Calculated properties

| Formula | Symmetry | Theory | Result |
|---|---|---|---|
| ThNH(102) slab | P42/mmc | r²SCAN+rVV10 | surface formation energy 1.1 J m-2 |
| Ba–O in 20 nm of Ga17In19N36 | - | HSE06 configuration-coordinate curves | activation energy for electron capture 0.0853 eV |